PBEsol predicts that a (001) film of MgZrSn (about 8 Å thick (on the ordered crystal's own axes), with Si for the outermost Sn) has a work function φ of 4.03 eV.
HSE06 gives the (101) surface of Fe8Si (space group I4/mmm) (film thickness 6.2 Å) a work function φ of 3.97 eV.
HSE03+SOC gives a 2D form of TaTe2 (space group R3m) (2 monolayers) a work function φ of 5.00 eV.
EV93 gives a (110) slab of CaMgY2 (thickness: approx. 8 Å, indexing: ordered cell) a work function φ of 2.78 eV.
SG4 predicts that the (001) surface of Nb10Mo (space group C2/m) (6.2 Å film) has a work function φ of 3.59 eV.
vdW-DF3-opt1 predicts that the (110) surface of BiIrSc (space group F-43m) (film thickness 9.0 Å) has a work function φ of 4.13 eV.
PBEsol predicts that the (100) surface of MgSn2Y (space group I4/mmm) (film thickness 6.8 Å) has a work function φ of 3.58 eV.
PBEsol predicts that the (001) surface of Hf4MgN5 (space group I4/m) (film thickness 8.9 Å) has a work function φ of 2.02 eV.